Calculated properties

- the gas-phase reaction BMe2(OPh) → BMe2 + OPh: ωB97M-V//PBE0-D3(BJ) (remark: not checked against measurements) bond dissociation enthalpy at 298 K 499.2 kJ/mol, Gibbs energy of reaction at 298 K and 1 bar 445 kJ/mol, Gibbs energy of reaction at 500 K and 1 bar 406 kJ/mol, Gibbs energy of reaction at 700 K and 1 bar 366 kJ/mol
- one N atom replacing one O atom in amorphous In-Ga oxide (In:Ga atomic ratio 1:5), in place of an O atom that was bonded to Ga at 1.87 and 1.89 Å and In at 2.13 Å, Fermi level at the bottom of the conduction band, with 1/2 N2 and 1/2 O2 as references: HSE06 (relaxed in HSE06) (remark: a learned potential made the glass; not checked against measurements, and a related check on crystals missed; one site in one model) formation energy (charge +1) 5.59 eV, formation energy (charge 0) 4.57 eV, formation energy (charge -1) 3.30 eV
- Si0.5Ge0.5(100)-(2×1), with one H on each dimer atom, etch step (*Ge)(*GeH)(*Si)SiF + HF(g) + H2O(g) → (*GeH)(*Si)SiF2 + *GeH + H2O(g) (HF breaking the Si-Ge back bond, with H2O as the proton's relay), at the Si that starts bonded to F at 1.61, Si at 2.36, Ge at 2.39 and Ge at 2.46 Å, whose 2.39 Å bond breaks, 1.22 nm² cell: r2SCAN+rVV10 (remark: one random arrangement of the alloy; the saddle covers only a later part of the step) zero-point correction to the activation barrier (from the adsorbed state) -0.09 eV, zero-point correction to the transition-state energy (relative to the separated reactants) 0.07 eV
- (2×2) phase of fcc-site O on Ir(111) at 1/4 ML coverage, C atom (bonded to 3 H and C; one of 3 alike) of intact adsorbed AlEt3, coverage 0.98 × 10¹⁴ cm⁻²: RPBE ΔSCF on r2SCAN+rVV10 geometries (remark: its lab check passed, but had no case like this; at best metastable, as a reacted form is lower) core-level C 1s binding energy (from the Fermi level, calibrated to one measured line) 283.37 eV
- oxygen vacancy (V_O) in amorphous indium zinc oxide with In:Zn = 2:1, sample mean, EF at the conduction-band edge, referenced to ½O2: HSE06 (relaxed in HSE06) (remark: a learned potential made the glass; not checked against measurements) lowest formation energy plus long-range migration barrier (charge +2) 2.44 eV
- nitrogen dangling bond backed by two silicon atoms in the vicinity of the interface between a nitrided SiO2 film and (001)-oriented silicon, 1.9 Å into the amorphous SiO2 from interface 2, total charge 0, reaction: N-H → bare N + H on a nearby anion: hybrid DFT (HSE06) (remark: one path at one site in one model; not checked against measurements) forward barrier 3.12 eV, reverse barrier 0.65 eV, reaction energy (final less initial state) 2.48 eV
- non-crystalline HfO2 with 6.7 surface OH groups per square nanometer, reaction O-H* + HfCl4 → O-HfCl3* + HCl at a full inhibitor layer of hexanethiol (bound by HexSH + OH* → C6H13S* + H2O; 4.2 per nm²), 1.19 nm² supercell: rev-vdW-DF2//r2SCAN+rVV10 (remark: not checked against measurements; one patch of a glass that a learned potential made; the separated products may be too high) reaction energy (from the separated reactants to the separated products) 0.38 eV
- dissociation of adsorbed BF3 into adsorbed BF2 and F on Rh(111): RPBE//rev-vdW-DF2 energy of the transition state relative to the gas-phase reactant 1.53 eV
- adsorbate-free Si(001)-(2x1), band of the antisymmetric C-H stretch of CH3 bonded to Si (2 modes per cell) at the reacting site after the step SiH3CH3(g) → SiH2CH3* + H* (at neighbouring atoms of two dimers in one row (bare Ge and bare Ge)), cell area 2.4 nm²: DFT-PBEsol (remark: the product may have lower forms) harmonic wavenumber (intensity-weighted mean) 3033 cm-1
- interstitial O at the asymmetric 77° grain boundary (9 -5 -4 -3)/(-3 8 -5 -7) in hcp Ru, site ranked 98 of 116 from the most stable by a learned potential, 1.09 solute atoms per nm²: DFT (r2SCAN) (remark: not checked against measurements; may depend on the cell's size) segregation energy from its most stable site in bulk Ru (negative if bound) -0.23 eV
- interstitial O in amorphous In-Ga-Zn oxide (In:Ga:Zn = 4:1:1), at a site where it rests at charge 0 as a peroxide ion, with O bonded to In at 2.21 Å, In at 2.24 Å, and O bonded to In at 2.16 Å, In at 2.19 Å, In at 2.36 Å, Fermi level at the conduction band minimum, against ½O2: DFT (r2SCAN) (remark: a learned potential made the glass; not checked against measurements, and a related check on crystals missed; a single hole may be bound too weakly; one site in one model; includes a lasting rearrangement of the glass) formation energy (charge -1) 0.28 eV
- amorphous In-Ga-Zn-O (In:Ga:Zn = 2:1:1), Ga atom (bonded to 4 O at 1.80 to 1.89 Å), quenched sample no. 3, free of defects: LAK on r2SCAN geometries (remark: such values missed their lab check; a learned potential made the glass) quadrupole coupling C_Q of ⁷¹Ga 18.4 MHz
- the aqueous cleavage of the Si-O bond of SiF3-OSiH3 (a cluster model of SiO2) by two HF, 3 further explicit waters, etchant at 1 mol/L, its parts already together, associative path: DLPNO-CCSD(T)/CBS//B3LYP-D4 plus ωB97M-V/SMD solvation (remark: this method missed its lab check) Gibbs energy of the reactant complex relative to the separated reactants (25 °C) 28.7 kJ/mol, Gibbs energy of the first transition state relative to the separated reactants (Si-F forms and H transfer, 25 °C) 36.5 kJ/mol, Gibbs energy of the first intermediate relative to the separated reactants (adduct, 25 °C) 18.1 kJ/mol, Gibbs energy of the second transition state relative to the separated reactants (Si-F forms and 2 H transfers, 25 °C) 42.3 kJ/mol, Gibbs energy of the second intermediate relative to the separated reactants (adduct, 25 °C) 4.3 kJ/mol, Gibbs energy of the third transition state relative to the separated reactants (Si-O breaks and H transfer, 25 °C) 20.8 kJ/mol
- an O vacancy with added 2 F near the interface of amorphous SiO2 on amorphous InGaZnO4 (model 2), 0.5 Å into the amorphous InGaZnO4 from interface 1: DFT (r2SCAN) (remark: one site in one model; includes a wider rearrangement of the stack; a lower structure may be missing; not checked against measurements) binding energy (positive if bound) relative to 2 separate atoms of interstitial F 5.4 Å into the amorphous SiO2 (Fermi level at the VBM of amorphous InGaZnO4) 3.98 eV, binding energy (positive if bound) relative to 2 separate atoms of interstitial F 5.4 Å into the amorphous SiO2 (Fermi level at mid-gap of amorphous InGaZnO4) 5.49 eV, binding energy (positive if bound) relative to 2 separate atoms of interstitial F 5.4 Å into the amorphous SiO2 (Fermi level at the CBM of amorphous InGaZnO4) 6.32 eV
- 4H-SiC(11-20) that is otherwise covered with H, reaction SiH2Cl2(g) → SiHCl2* + H* (dissociative adsorption; SiHCl2 goes to the C atom and H to the Si atom) at two bonded surface atoms (bare Si and bare C), 1.07 nm² surface cell: transition-state theory on HSE06-D3(BJ)//r2SCAN+rVV10 (remark: r2SCAN+rVV10 missed its lab check on barriers) log10 of the rate of crossing the barrier in s⁻¹ (from the gas at 1 Torr, per free site, 1100 °C) 3.1, log10 of the rate of crossing the barrier in s⁻¹ (from the gas at 1 Torr, per free site, 1350 °C) 2.9, log10 of the rate of crossing the barrier in s⁻¹ (from the gas at 1 Torr, per free site, 1600 °C) 2.8, log10 of the rate constant of crossing the barrier in s⁻¹ (from the adsorbed state, 1100 °C) 11.7, log10 of the rate constant of crossing the barrier in s⁻¹ (from the adsorbed state, 1350 °C) 11.7, log10 of the rate constant of crossing the barrier in s⁻¹ (from the adsorbed state, 1600 °C) 11.7
- bare W(110), methanesulfonic acid adsorbed, 1.13 nm² cell: rev-vdW-DF2//r2SCAN+rVV10 (remark: this method missed its lab check on desorption; a lower, reacted state exists) molecular adsorption energy (negative if bound) -1.01 eV